DFT-PBEsol run on orthorhombic zirconium tantalum silicide ZrTaSi (space group Imma) finished: formation energy = -0.51 eV per atom
RPA@r2SCAN run on tetragonal ScZrRuRh intermetallic (space group P4mm) finished: formation energy = -0.84 eV per atom
DFT-PBEsol run on BaSr2In (space group I4/mmm) finished: formation energy = -0.24 eV per atom
DFT-r2SCAN run on orthorhombic molybdenum iridium germanide MoIrGe (space group Imma) finished: formation energy = -0.06 eV per atom
r2SCAN+rVV10 run on monoclinic hafnium tin platinum selenide Hf2SnPtSe8 (space group P2/m) finished: formation energy = -0.91 eV per atom
rMS-RPBEl run on InGa2BSb4 (space group Pm) (remark: doubtful: it includes the strain energy of another functional's geometry) finished: formation energy = 0.13 eV per atom
DFT-r2SCAN run on Tl2ZrCl4I2 (space group C2/m) finished: formation energy = -1.56 eV per atom
TM run on K2PtS2 (space group Cmc21) (remark: doubtful: it includes the strain energy of another functional's geometry) finished: formation energy = -0.96 eV per atom